matlockite-type GdOCl by HSE06 -> computed energy gap 2.9 eV
monoclinic B2Al2NAs3 (space group C2, #5) by HSE06 -> atomic volume 15 A^3/atom